At the DFT-HSE06 level, Ga2 In2 P1 Sb3 [No. 8] (at 3 GPa) shows a calculated band gap of 0.92 eV. According to HSE06+D3(BJ), Hf1 S2 Te2 Zr1 [No. 8] ((100) biaxial strain, ε = +2%) has a calculated band gap of 0.39 eV. According to DFT-HSE06, Ba1 K2 Mo2 O8 [No. 166] (uniaxial [11̄00] strain of +2%, laterally clamped) has a calculated band gap of 5.98 eV. At the DD-r2SCANH level, S1 Zn1 [No. 156] (under biaxial strain of -1.5% in the (101̄0) plane, other dimensions fixed) shows a calculated band gap of 4.04 eV. Experiment gives unstrained S1 Zn1 (β, F-43m) a band gap of 3.6 eV (0 K).